Si(100)-(2×1):H (one H per dimer atom), reaction Si-H* + TaCl5 → Si-TaCl4* + HCl (ligand exchange on a hydrogen-ended surface), simulation cell of area 1.18 nm² by transition-state theory on HSE06-D3(BJ)//r2SCAN+rVV10 (remark: not checked against measurements) → log10 surface reaction rate constant (s⁻¹, from the adsorbed state, 400 °C) 3.9